Relaxed structures from a DFT study of a Si vacancy near the interface of SiO2 on Si(111)

They can include metastable forms and reference structures, such as a clean host or a free molecule. Learned potentials proposed many of the starting structures, and made any amorphous part.

A periodic cell (H6O85Si181, charge +2), relaxed in r2SCAN:
272
Lattice="11.5491 0 0 0 13.3358 0 -0.2515 0.7446 30.4363" pbc="T T T"
Si 9.388 3.622 0.524
Si 7.545 0.189 0.64
Si 11.352 0.253 0.673
Si 3.702 6.894 0.721
Si 11.537 6.872 0.712
Si 1.806 10.225 0.674
Si 9.537 10.238 0.651
Si 5.572 10.329 0.659
Si 1.88 3.444 0.836
Si 7.544 6.802 0.829
Si 3.73 0.378 0.862
Si 5.45 3.494 1.058
Si 7.54 9.13 1.321
Si 7.525 2.439 1.418
Si 11.34 2.5 1.392
Si 1.786 12.494 1.386
Si 1.849 5.714 1.522
Si 9.562 5.791 1.46
Si 3.721 9.134 1.476
Si 11.447 9.114 1.461
Si 9.471 12.447 1.469
Si 5.631 12.501 1.524
Si 5.586 5.771 1.604
Si 3.565 2.373 2.076
Si 11.185 2.61 3.701
Si 7.59 9.122 3.724
Si 1.821 12.271 3.708
Si 7.546 2.477 3.789
Si 9.556 5.766 3.806
Si 3.748 9.141 3.824
Si 11.464 9.111 3.804
Si 9.505 12.468 3.811
Si 1.869 5.775 3.869
Si 5.628 5.791 3.926
Si 5.687 12.486 3.867
Si 3.494 2.307 4.445
Si 9.477 1.351 4.627
Si 7.614 4.695 4.61
Si 1.843 8.023 4.622
Si 5.686 8.049 4.638
Si 9.526 8.023 4.585
Si 7.61 11.328 4.61
Si 3.771 11.384 4.645
Si 11.432 11.361 4.609
Si 5.665 1.341 4.725
Si 11.499 4.697 4.669
Si 3.733 4.656 4.781
Si 2.115 1.5 6.707
Si 5.833 1.373 7.048
Si 9.63 1.4 6.965
Si -0.031 4.714 7.01
Si 7.672 4.733 6.967
Si 1.882 8.052 6.971
Si 5.744 8.085 6.988
Si 9.58 8.061 6.955
Si -0.027 11.407 6.951
Si 3.801 11.396 7.001
Si 7.668 11.373 6.967
Si 3.83 4.777 7.09
Si 0.099 0.345 7.58
Si 7.744 0.246 7.785
Si 3.868 0.297 7.758
Si 1.917 3.618 7.759
Si 5.768 3.618 7.779
Si 9.585 3.616 7.76
Si -0.041 6.952 7.759
Si 3.821 7 7.796
Si 7.66 6.957 7.771
Si 1.871 10.272 7.754
Si 5.74 10.297 7.779
Si 9.6 10.288 7.76
Si 0.019 0.302 10.012
Si 3.822 0.292 10.134
Si 7.698 0.26 10.126
Si 1.9 3.596 10.12
Si 5.781 3.618 10.119
Si 9.595 3.621 10.107
Si -0.023 6.952 10.117
Si 3.822 6.959 10.136
Si 7.664 6.958 10.137
Si 1.868 10.264 10.107
Si 5.742 10.289 10.132
Si 9.603 10.287 10.123
Si -0.037 2.496 10.868
Si 3.85 2.532 10.889
Si 7.696 2.483 10.895
Si 1.904 5.829 10.9
Si 5.737 5.831 10.92
Si 9.602 5.848 10.889
Si -0.046 9.159 10.948
Si 3.805 9.182 10.891
Si 7.678 9.189 10.917
Si 1.89 12.486 10.866
Si 5.761 12.507 10.92
Si 9.63 12.516 10.9
Si -0.041 2.497 13.218
Si 7.703 2.478 13.24
Si 3.854 2.56 13.237
Si 9.617 5.852 13.235
Si 3.796 9.175 13.228
Si 1.868 12.467 13.219
Si 1.912 5.828 13.268
Si 5.725 5.816 13.277
Si -0.064 9.15 13.325
Si 7.678 9.189 13.277
Si 5.742 12.508 13.288
Si 9.57 12.515 13.295
Si 1.928 1.388 13.847
Si 7.703 4.714 13.944
Si 5.758 1.42 14.026
Si -0.018 4.716 14.019
Si 5.736 8.066 13.954
Si 3.806 11.381 14.029
Si 9.618 1.403 14.118
Si 1.903 8.049 14.057
Si 9.548 8.032 14.144
Si -0.073 11.391 14.072
Si 3.806 4.745 14.188
Si 7.644 11.386 14.166
Si 1.954 1.362 16.13
Si 7.72 4.673 16.256
Si 5.714 8.057 16.267
Si 5.738 1.428 16.367
Si 0.003 4.732 16.367
Si 1.899 8.052 16.411
Si 3.76 11.365 16.378
Si 11.397 11.38 16.429
Si 9.63 1.423 16.512
Si 9.497 7.961 16.539
Si 3.793 4.747 16.633
Si 7.574 11.357 16.597
Si 3.827 13.604 17.046
Si 1.792 10.293 17.115
Si 0.1 13.638 17.077
Si 1.836 3.47 17.16
Si 5.83 3.657 17.165
Si 7.47 6.805 17.177
Si -0.014 6.942 17.184
Si 7.636 13.666 17.188
Si 9.648 3.697 17.252
Si 3.876 7.066 17.312
Si 5.585 10.17 17.284
Si 9.514 10.183 17.318
H 3.778 13.647 18.525
O 0.573 0.475 18.652
O 1.53 3.023 18.731
O 6.921 6.483 18.719
O 1.662 10.335 18.742
O 7.437 0.553 18.806
O 6.17 3.886 18.767
O 9.757 3.926 18.886
O 4.153 7.452 18.911
O 5.267 9.858 18.89
O 9.557 9.978 18.959
Si 0.189 6.837 19.52
Si 1.212 1.661 19.561
Si 6.575 5.184 19.666
H 1.229 5.85 19.888
Si 4.557 8.734 19.862
O 10.268 6.297 20.043
O 0.619 8.305 20.113
O 7.967 11.693 20.092
Si 9.543 4.843 20.225
Si 1.631 9.582 20.169
Si 8.038 13.302 20.176
O 2.562 1.131 20.267
O 9.559 13.796 20.342
Si 8.904 10.407 20.381
O 7.948 4.922 20.472
O 3.161 9.207 20.525
O 0.134 1.936 20.722
O 5.311 5.375 20.669
O 5.553 8.475 21.128
O 8.001 9.252 21.05
O 1.129 10.656 21.252
Si 10.653 0.911 21.438
O 10.059 10.763 21.428
O 7.222 13.838 21.427
O 4.786 1.432 21.547
O 10.167 4.185 21.538
Si 3.187 1.496 21.705
O -0.119 12.927 21.938
Si 6.724 9.16 22.045
Si -0.111 11.315 22.032
O 2.714 2.985 22.15
Si 5.178 5.516 22.281
Si 6.034 0.895 22.409
O 10.018 1.792 22.646
O 1.371 6.8 22.579
O 6.298 10.627 22.579
O 6.631 6.098 22.671
O 3.926 6.45 22.748
O 2.673 13.791 22.843
Si 10.437 3.353 22.884
H 0.568 7.172 22.95
O 5.105 4.109 23.078
O 0.423 3.436 23.29
O 5.564 12.978 23.283
O 6.579 2.005 23.434
O 7.105 8.411 23.45
Si 1.992 3.401 23.549
Si 2.542 6.35 23.61
O -0.021 10.867 23.568
Si 6.023 11.561 23.864
Si 7.016 6.896 24.006
O 9.664 4.01 24.126
O 2.454 4.822 24.103
Si 5.962 3.287 24.169
Si 2.277 0.71 24.401
O 8.411 6.334 24.637
O 0.752 13.602 24.644
O 2.356 2.297 24.674
O 7.191 4.076 24.83
O 4.803 11.04 24.782
O 7.318 11.732 24.84
O 2.278 10.866 24.949
H 9.849 13.122 24.894
O 5.779 6.614 25.043
O 2.353 7.184 24.999
Si 0.691 10.598 24.979
Si 8.621 4.767 25.062
O 0.531 9.04 25.325
O 4.984 2.896 25.397
O 3.299 13.239 25.36
Si 3.532 11.65 25.57
Si 11.115 13.093 25.621
Si 1.439 7.947 26.088
O 0.003 11.582 26.067
Si 7.508 11.933 26.435
O 9.074 4.651 26.615
Si 5.715 6.286 26.631
O 7.45 13.494 26.849
O 10.995 0.699 26.92
O 0.318 7.114 26.949
O 8.915 11.266 26.893
Si 5.073 3.284 26.962
O 5.793 4.735 27.079
O 7.013 7.08 27.142
O 2.428 8.594 27.205
O 6.349 11.165 27.235
O 3.747 11.422 27.165
O 4.337 6.817 27.253
O 5.907 2.147 27.742
O 8.492 2.357 27.75
O 3.629 3.349 27.671
O 10.614 9.355 27.819
Si 7.278 1.333 27.939
O 10.913 3.186 27.885
Si 9.375 3.691 27.877
Si 3.712 8.068 28.033
Si 4.995 10.818 27.999
Si -0.044 1.686 28.068
O 1.559 1.804 28.055
O 9.443 7.031 28.112
Si 10.887 7.761 28.067
O 4.832 9.22 28.138
Si 9.295 10.262 28.097
Si 7.946 7.616 28.305
O 8.062 9.228 28.336
Si 2.699 2.675 28.789
O 9.075 4.404 29.315
O 7.296 0.737 29.446
O 11.011 1.044 29.475
O 0.004 7.569 29.529
O 3.313 7.604 29.526
O 9.464 11.127 29.456
O 5.076 11.409 29.501
H 1.568 10.965 29.617
O 3.54 1.646 29.735
O 2.016 3.847 29.703
O 7.228 7.16 29.67
H 4.866 4.157 30.044

A periodic cell (H6O85Si181), relaxed in r2SCAN:
272
Lattice="11.5491 0 0 0 13.3358 0 -0.2515 0.7446 30.4363" pbc="T T T"
Si 9.525 3.757 0.529
Si 7.628 0.273 0.659
Si 1.954 3.552 0.705
Si 0.067 7.05 0.744
Si 3.733 7.07 0.742
Si 5.597 10.425 0.698
Si 9.604 10.355 0.676
Si 11.504 0.405 0.8
Si 5.721 3.758 0.752
Si 7.627 6.971 0.841
Si 3.757 0.534 0.86
Si 1.853 10.684 1.212
Si 7.594 9.27 1.347
Si 7.651 2.555 1.363
Si 11.428 2.654 1.392
Si 1.9 5.809 1.473
Si 9.625 5.933 1.47
Si 5.656 12.613 1.501
Si 9.58 12.562 1.489
Si 5.662 5.953 1.571
Si 3.73 9.294 1.57
Si 11.515 9.287 1.553
Si 3.883 2.68 1.687
Si 1.87 12.974 2.059
Si 11.468 2.495 3.746
Si 7.633 2.452 3.754
Si 1.865 5.766 3.835
Si 9.575 5.785 3.82
Si 7.607 9.161 3.75
Si 9.636 12.474 3.84
Si 5.675 5.813 3.897
Si 3.761 9.122 3.898
Si 11.446 9.133 3.893
Si 5.61 12.48 3.852
Si 3.779 2.486 3.958
Si 1.832 1.151 4.219
Si 5.719 1.355 4.636
Si 9.565 1.365 4.576
Si 7.632 4.673 4.577
Si 11.49 4.674 4.625
Si 1.829 7.985 4.62
Si 9.507 8.008 4.612
Si 7.631 11.36 4.596
Si 3.766 4.701 4.707
Si 5.718 8.044 4.65
Si 0.043 11.334 4.665
Si 3.708 11.306 4.695
Si 1.833 1.195 6.735
Si 9.557 1.336 6.94
Si 7.633 4.664 6.941
Si 5.716 1.326 6.981
Si 3.768 4.663 7.027
Si 11.485 4.653 6.967
Si 1.845 7.985 6.973
Si 5.71 8.005 6.998
Si 9.529 7.988 6.975
Si 3.765 11.317 7.021
Si 7.627 11.33 6.958
Si 11.459 11.308 6.985
Si 1.842 3.45 7.65
Si 3.758 0.222 7.729
Si 7.639 0.214 7.747
Si 11.47 0.199 7.724
Si 5.716 3.552 7.747
Si 9.549 3.553 7.735
Si 3.77 6.89 7.774
Si 7.617 6.872 7.78
Si 11.471 6.878 7.756
Si 1.828 10.197 7.78
Si 5.715 10.219 7.782
Si 9.534 10.202 7.776
Si 1.849 3.502 10.037
Si 5.729 3.55 10.093
Si 9.552 3.556 10.087
Si -0.065 6.882 10.114
Si 3.779 6.881 10.118
Si 7.621 6.883 10.144
Si 1.829 10.19 10.124
Si 5.707 10.221 10.137
Si 9.548 10.214 10.139
Si 7.631 13.538 10.101
Si 11.463 13.544 10.097
Si 3.764 13.561 10.109
Si -0.087 2.433 10.863
Si 7.645 2.422 10.878
Si 3.792 2.465 10.864
Si 1.859 5.734 10.865
Si 5.688 5.756 10.914
Si 9.561 5.777 10.889
Si 3.767 9.104 10.887
Si 7.63 9.111 10.934
Si 1.835 12.417 10.87
Si 5.698 12.446 10.908
Si 9.533 12.438 10.933
Si 11.456 9.087 10.952
Si -0.08 2.441 13.212
Si 7.662 2.418 13.229
Si 3.81 2.497 13.217
Si 1.876 5.752 13.243
Si 9.579 5.786 13.238
Si 3.764 9.105 13.225
Si 1.828 12.402 13.218
Si 5.686 5.749 13.274
Si -0.102 9.082 13.329
Si 7.637 9.118 13.294
Si 5.7 12.447 13.281
Si 9.506 12.445 13.316
Si 1.883 1.326 13.836
Si 7.661 4.649 13.943
Si 5.71 1.361 14.009
Si -0.056 4.654 14.018
Si 1.865 7.975 14.041
Si 5.693 7.995 13.965
Si 3.764 11.316 14.018
Si 9.574 1.342 14.108
Si 9.508 7.966 14.148
Si 11.427 11.327 14.061
Si 3.764 4.679 14.179
Si 7.586 11.316 14.177
Si 1.926 1.307 16.12
Si 7.691 4.619 16.26
Si 5.691 7.999 16.283
Si 5.709 1.375 16.354
Si -0.02 4.671 16.369
Si 1.883 7.991 16.402
Si 3.735 11.306 16.367
Si 11.369 11.324 16.422
Si 9.605 1.367 16.507
Si 9.474 7.906 16.548
Si 3.77 4.694 16.632
Si 7.542 11.296 16.607
Si 3.794 13.546 17.029
Si 1.813 3.412 17.149
Si 1.762 10.235 17.088
Si 0.068 13.581 17.067
Si 5.797 3.6 17.165
Si 9.616 3.639 17.241
Si 7.445 6.747 17.183
Si -0.037 6.885 17.173
Si 7.601 13.609 17.165
Si 3.849 7.011 17.324
Si 5.548 10.118 17.282
Si 9.484 10.132 17.317
H 3.744 13.586 18.509
O 0.55 13.748 18.647
O 1.526 2.959 18.728
O 6.909 6.419 18.736
O 1.651 10.278 18.722
O 7.405 0.505 18.789
O 6.132 3.827 18.778
O 9.735 3.875 18.881
O 4.129 7.404 18.931
O 5.228 9.818 18.897
O 9.544 9.945 18.97
Si 1.19 1.6 19.549
Si 0.145 6.804 19.506
Si 6.557 5.118 19.673
H 1.172 5.822 19.927
Si 4.524 8.698 19.87
O 10.215 6.269 20.019
O 0.571 8.275 20.103
O 7.934 11.65 20.098
Si 9.523 4.799 20.209
Si 1.597 9.541 20.151
Si 8.009 13.259 20.154
O 2.525 1.064 20.285
O 9.536 13.737 20.322
Si 8.884 10.373 20.384
O 7.929 4.844 20.484
O 3.122 9.162 20.534
O 0.102 1.895 20.7
O 5.31 5.317 20.701
O 7.982 9.219 21.06
O 5.521 8.475 21.151
O 1.092 10.635 21.219
Si 10.616 0.879 21.418
O 10.027 10.741 21.446
O 7.198 13.815 21.401
O 10.191 4.17 21.52
O 4.759 1.407 21.55
Si 3.159 1.47 21.706
Si -0.131 11.296 22.023
O -0.149 12.91 21.951
O 2.708 2.979 22.108
Si 6.706 9.147 22.058
Si 5.186 5.487 22.308
Si 6.026 0.888 22.393
O 9.953 1.771 22.604
O 1.419 6.978 22.594
O 6.318 10.621 22.61
O 6.638 6.068 22.694
O 3.946 6.443 22.762
Si 10.424 3.315 22.858
O 2.637 13.8 22.876
H 0.662 7.423 22.982
O 5.091 4.104 23.146
O 0.41 3.3 23.271
O 5.569 12.979 23.285
O 6.599 2.011 23.39
Si 1.981 3.394 23.504
O 7.094 8.391 23.458
Si 2.548 6.392 23.6
O 0.001 10.855 23.559
Si 6.048 11.575 23.883
O 2.346 4.855 24.007
Si 7.025 6.879 24.023
O 9.689 4.009 24.101
Si 5.998 3.264 24.188
Si 2.301 0.753 24.447
O 8.431 6.324 24.635
O 2.426 2.348 24.657
O 7.236 4.053 24.833
O 4.837 11.057 24.812
O 0.78 13.683 24.769
O 2.308 10.934 24.928
O 7.344 11.785 24.851
H 9.891 13.155 24.917
O 2.41 7.156 25.032
Si 0.732 10.613 24.965
Si 8.662 4.759 25.064
O 5.804 6.61 25.079
O 0.621 9.046 25.293
O 5.065 2.82 25.427
O 3.351 13.28 25.372
Si 3.563 11.688 25.585
Si 11.128 13.1 25.692
Si 1.512 7.969 26.102
O 0.028 11.574 26.057
Si 7.55 12.033 26.442
O 9.16 4.656 26.601
Si 5.763 6.27 26.67
O 7.526 13.604 26.821
O 8.956 11.369 26.898
Si 5.111 3.255 26.983
O 0.388 7.182 26.989
O 10.935 13.95 27.049
O 5.835 4.706 27.065
O 7.086 7.024 27.168
O 2.531 8.638 27.169
O 3.765 11.451 27.176
O 4.405 6.809 27.33
O 6.377 11.33 27.273
O 3.659 3.357 27.651
O 1.574 1.852 27.82
O 5.891 2.119 27.817
O 8.439 2.475 27.828
O 10.65 9.436 27.766
Si 9.411 3.743 27.917
Si 7.303 1.368 27.984
O 10.901 3.126 27.95
Si 3.807 8.128 28.025
O 4.958 9.255 28.005
Si 5.035 10.867 28
Si 0.005 1.651 28.11
O 9.509 7.108 28.115
Si 10.941 7.859 28.082
Si 9.328 10.328 28.078
O 8.087 9.285 28.209
Si 8.002 7.674 28.293
Si 2.655 2.668 28.696
O 9.168 4.541 29.308
O 0.047 7.739 29.548
O 3.384 7.795 29.536
O 9.489 11.139 29.463
O 5.056 11.377 29.522
O 7.369 14.052 29.462
O -0.203 1.03 29.592
O 1.946 3.866 29.552
O 3.356 1.561 29.667
H 5.325 4.514 29.707
O 7.295 7.302 29.681
H 1.608 11.842 30.207

A periodic cell (H6O85Si181, charge -1, net moment 1 μB), relaxed in r2SCAN:
272
Lattice="11.5491 0 0 0 13.3358 0 -0.2515 0.7446 30.4363" pbc="T T T"
Si 9.404 3.584 0.556
Si 7.535 0.183 0.674
Si 11.361 0.247 0.677
Si 11.523 6.852 0.743
Si 1.782 10.238 0.694
Si 9.526 10.231 0.683
Si 5.553 10.325 0.7
Si 3.689 6.892 0.759
Si 3.679 0.355 0.894
Si 1.839 3.412 0.862
Si 7.539 6.792 0.859
Si 5.417 3.471 1.103
Si 7.525 9.124 1.347
Si 7.509 2.436 1.436
Si 11.312 2.469 1.437
Si 1.75 12.468 1.447
Si 1.839 5.69 1.542
Si 9.547 5.761 1.483
Si 3.692 9.133 1.502
Si 11.435 9.094 1.477
Si 9.469 12.446 1.488
Si 5.606 12.507 1.548
Si 5.574 5.759 1.622
Si 3.521 2.35 2.124
Si -0.018 2.311 3.784
Si 7.574 2.458 3.812
Si 9.593 5.748 3.839
Si 7.585 9.13 3.753
Si 11.449 9.127 3.826
Si 9.499 12.465 3.839
Si 1.724 12.691 3.806
Si 1.85 5.746 3.897
Si 5.643 5.804 3.947
Si 3.728 9.192 3.855
Si 5.637 12.496 3.899
Si 3.5 2.319 4.503
Si 11.474 11.376 4.547
Si 9.53 1.377 4.566
Si 11.492 4.56 4.602
Si 7.627 4.691 4.598
Si 1.83 8.011 4.605
Si 9.522 8.008 4.575
Si 5.663 8.064 4.628
Si 7.579 11.347 4.598
Si 3.636 11.46 4.589
Si 5.665 1.37 4.727
Si 3.75 4.666 4.78
Si 2.178 1.549 6.653
Si 9.656 1.402 6.914
Si 9.589 8.073 6.945
Si -0.02 11.431 6.898
Si 5.853 1.378 7.047
Si -0.008 4.706 6.953
Si 7.688 4.737 6.956
Si 1.884 8.069 6.957
Si 5.75 8.106 6.98
Si 3.794 11.429 6.952
Si 7.671 11.386 6.956
Si 3.842 4.802 7.09
Si 0.143 0.375 7.524
Si 9.609 3.617 7.731
Si -0.033 6.943 7.725
Si 1.871 10.298 7.727
Si 9.615 10.308 7.733
Si 3.876 0.319 7.754
Si 7.772 0.263 7.766
Si 1.932 3.632 7.756
Si 5.779 3.629 7.769
Si 3.827 7.021 7.789
Si 7.667 6.969 7.754
Si 5.729 10.324 7.751
Si 0.039 0.319 9.966
Si 3.839 0.304 10.123
Si 7.714 0.269 10.108
Si 1.912 3.618 10.106
Si 5.791 3.63 10.108
Si 9.609 3.628 10.08
Si -0.016 6.957 10.09
Si 3.829 6.978 10.128
Si 7.673 6.97 10.121
Si 1.875 10.28 10.082
Si 5.746 10.307 10.11
Si 9.613 10.303 10.098
Si -0.025 2.507 10.849
Si 1.898 12.502 10.848
Si 3.856 2.545 10.88
Si 7.708 2.493 10.878
Si 1.91 5.844 10.892
Si 5.743 5.844 10.907
Si 9.61 5.855 10.869
Si -0.04 9.167 10.921
Si 3.808 9.2 10.878
Si 7.683 9.206 10.894
Si 5.771 12.521 10.909
Si 9.651 12.534 10.875
Si -0.031 2.505 13.201
Si 7.715 2.489 13.226
Si 3.865 2.568 13.227
Si 9.626 5.86 13.219
Si 3.804 9.189 13.216
Si 1.877 12.478 13.202
Si 1.92 5.841 13.258
Si 5.735 5.828 13.266
Si -0.055 9.158 13.303
Si 7.686 9.2 13.258
Si 5.756 12.518 13.278
Si 9.586 12.525 13.275
Si 1.933 1.398 13.837
Si 7.709 4.723 13.932
Si 5.741 8.079 13.941
Si 5.765 1.43 14.013
Si -0.012 4.723 14.006
Si 1.907 8.061 14.044
Si 3.813 11.394 14.017
Si 9.625 1.411 14.102
Si 9.553 8.041 14.122
Si -0.067 11.398 14.054
Si 7.654 11.396 14.147
Si 3.811 4.755 14.173
Si 1.963 1.369 16.122
Si 7.729 4.685 16.249
Si 5.725 8.066 16.258
Si 5.754 1.436 16.357
Si 0.011 4.732 16.36
Si 1.912 8.061 16.402
Si 3.771 11.371 16.37
Si 11.407 11.385 16.417
Si 9.641 1.428 16.502
Si 9.505 7.973 16.524
Si 3.805 4.754 16.623
Si 7.586 11.361 16.584
Si 3.835 13.612 17.031
Si 1.843 3.474 17.15
Si 1.796 10.299 17.099
Si 0.102 13.642 17.063
Si 5.834 3.663 17.153
Si 9.648 3.698 17.236
Si 7.474 6.814 17.164
Si -0.011 6.948 17.164
Si 7.643 13.666 17.173
Si 3.881 7.07 17.297
Si 5.589 10.177 17.269
Si 9.516 10.192 17.305
H 3.791 13.653 18.511
O 0.573 0.473 18.648
O 1.544 3.021 18.731
O 6.928 6.492 18.718
O 1.669 10.337 18.735
O 7.448 0.544 18.802
O 6.174 3.891 18.765
O 9.759 3.925 18.881
O 4.161 7.455 18.906
O 5.281 9.864 18.889
O 9.552 9.991 18.959
Si 1.219 1.657 19.547
Si 0.195 6.838 19.493
Si 6.581 5.192 19.655
Si 4.568 8.738 19.848
H 1.235 5.854 19.873
O 10.281 6.295 20.044
O 0.631 8.3 20.111
O 7.965 11.696 20.131
Si 9.546 4.843 20.212
Si 1.641 9.579 20.154
Si 8.041 13.306 20.174
O 2.562 1.123 20.27
O 9.565 13.792 20.349
Si 8.908 10.407 20.383
O 7.952 4.932 20.47
O 3.172 9.21 20.52
O 0.147 1.931 20.721
O 5.321 5.378 20.672
O 5.557 8.48 21.128
O 8.01 9.25 21.063
O 1.139 10.65 21.246
O 7.226 0.531 21.42
Si 10.666 0.907 21.435
O 10.068 10.753 21.431
O 10.162 4.178 21.531
O 4.783 1.433 21.555
Si 3.184 1.491 21.706
O -0.111 12.92 21.937
Si 6.727 9.155 22.05
Si -0.1 11.306 22.029
O 2.707 2.978 22.153
Si 5.183 5.51 22.282
Si 6.038 0.899 22.41
O 10.032 1.788 22.646
O 1.376 6.791 22.59
O 6.308 10.62 22.594
O 6.631 6.091 22.684
O 3.929 6.443 22.757
O 2.676 13.785 22.846
Si 10.431 3.355 22.881
H 0.588 7.196 22.958
O 5.105 4.101 23.076
O 0.417 3.455 23.29
O 5.577 12.971 23.272
O 6.573 2.002 23.447
O 7.102 8.4 23.455
Si 1.985 3.397 23.551
Si 2.546 6.343 23.623
O -0.003 10.854 23.564
Si 6.034 11.561 23.876
Si 7.01 6.887 24.023
O 9.647 4.005 24.117
O 2.461 4.812 24.107
Si 5.952 3.285 24.183
Si 2.275 0.7 24.405
O 8.409 6.327 24.643
O 0.753 13.581 24.637
O 2.34 2.289 24.673
O 7.184 4.074 24.835
O 4.804 11.045 24.782
O 7.322 11.738 24.854
H 9.855 13.106 24.888
O 2.349 7.171 25.011
Si 0.7 10.592 24.984
O 2.285 10.869 24.956
Si 8.617 4.759 25.078
O 5.774 6.607 25.058
O 0.546 9.032 25.321
O 4.965 2.895 25.4
O 3.304 13.238 25.36
Si 3.539 11.649 25.586
Si 11.115 13.087 25.627
Si 1.438 7.94 26.109
O 0.004 11.573 26.064
Si 7.513 11.936 26.457
O 9.078 4.642 26.619
Si 5.707 6.273 26.653
O 10.997 0.706 26.906
O 8.919 11.262 26.901
O 7.459 13.496 26.86
Si 5.05 3.265 26.978
O 0.311 7.115 26.957
O 5.773 4.717 27.078
O 7.016 7.045 27.154
O 2.434 8.588 27.212
O 6.342 11.175 27.238
O 3.754 11.425 27.174
O 4.33 6.81 27.264
O 5.89 2.12 27.729
O 8.467 2.369 27.741
O 3.608 3.325 27.678
O 10.608 9.348 27.821
O 10.898 3.174 27.88
Si 9.364 3.691 27.905
Si 7.271 1.329 27.965
Si 4.999 10.815 28.024
Si -0.056 1.677 28.087
O 1.547 1.802 28.058
O 9.439 7.025 28.11
Si 10.882 7.756 28.094
Si 3.714 8.064 28.059
O 4.841 9.213 28.105
Si 9.287 10.252 28.114
Si 7.941 7.604 28.322
O 8.049 9.216 28.295
Si 2.682 2.664 28.823
O 9.059 4.406 29.324
O 7.286 0.738 29.461
O 10.981 1.014 29.463
O -0.002 7.556 29.544
O 3.322 7.618 29.545
O 9.437 11.106 29.47
O 5.076 11.387 29.52
H 1.552 10.914 29.636
O 2.003 3.843 29.714
O 7.219 7.174 29.682
O 3.52 1.633 29.756
H 4.824 4.149 30.087
